Crystal, Symmetry, System, Functional, Remark, Effective E_f of the defect in stoichiometric material at low T [eV]
TiSi, No. 62, "additional atom of titanium, occupying a Si site after displacing its Si atom", RPBE + dilute-defect thermodynamics, not checked against measurements; it's magnetic in only some functionals, 5.54
HfAl, No. 63, "additional atom of hafnium, occupying an Al site after displacing its Al atom", r2SCAN + dilute-defect thermodynamics, not checked against measurements; may depend on the cell's size, 4.15
NiSi, No. 62, "additional atom of silicon, occupying a Ni site after displacing its Ni atom", RPBE + dilute-defect thermodynamics, not checked against measurements, 2.71